{"compound": "BaAg2Sn3", "space_group": "P6/mmm", "system": "neutral Ag vacancy, 36-atom cell, from the pure elements", "method": "r²SCAN+SOC", "ΔEf [eV]": -0.11}
{"compound": "Zr5CN4", "space_group": "Immm", "system": "neutral boron interstitial, 30-atom cell, μi = μi(pure element)", "method": "MS-PBEl", "remark": "doubtful: it includes the strain energy of another functional's geometry", "ΔEf [eV]": 4.07}
{"compound": "VPt2SSe5", "system": "neutral Pt vacancy (next to 6 Se) in a sheet, 27-atom cell, from the pure elements", "method": "r2SCAN", "ΔEf [eV]": 2.45}
{"compound": "CaCuW2O8", "space_group": "P-1", "system": "neutral hydrogen interstitial, 36-atom cell, μi = μi(pure element)", "method": "r2SCAN", "remark": "doubtful", "ΔEf [eV]": -0.52}
{"compound": "PtSeTe", "space_group": "P21/m", "system": "neutral Pt-on-Te antisite, 24-atom cell, from the pure elements", "method": "r2SCAN", "remark": "doubtful: it includes the strain energy of another functional's geometry", "ΔEf [eV]": 0.61}
{"compound": "RhCo2", "space_group": "Fd-3m", "system": "neutral rhodium-on-cobalt antisite, cobalt-rich, 24 atoms/cell", "method": "PBEsol", "ΔEf [eV]": 0.60}
{"compound": "titanium monosilicide", "space_group": "Cmmm", "system": "neutral silicon vacancy defect, titanium-rich, 32 atoms/cell", "method": "HSE06", "remark": "doubtful: it includes the strain energy of another functional's geometry", "ΔEf [eV]": 0.99}
{"compound": "K2YSbS4", "space_group": "P2/m", "system": "neutral yttrium-on-antimony antisite, 32-atom cell, μi = μi(pure element)", "method": "LDA", "remark": "doubtful: it includes the strain energy of another functional's geometry", "ΔEf [eV]": -5.05}
{"compound": "YCu2Sb2S2O4", "space_group": "I4/mmm", "system": "neutral Cu vacancy, 44-atom cell, from the pure elements", "method": "LDA", "remark": "doubtful: it includes the strain energy of another functional's geometry", "ΔEf [eV]": 1.21}
{"compound": "Ra2CuPoO6", "space_group": "Fm-3m", "system": "neutral oxygen vacancy defect, 40-atom cell, μi = μi(pure element)", "method": "r2SCAN", "remark": "doubtful", "ΔEf [eV]": 0.40}
{"compound": "HfZrTi4N6", "space_group": "P3m1", "system": "neutral interstitial nitrogen, 48-atom cell, μi = μi(pure element)", "method": "MS-PBEl", "remark": "doubtful: it includes the strain energy of another functional's geometry", "ΔEf [eV]": 4.48}
{"compound": "PtNi5Al6", "space_group": "P4/mmm", "system": "neutral aluminum vacancy defect (site 2 of 3), 48-atom cell, μi = μi(pure element)", "method": "PBEsol", "ΔEf [eV]": 1.95}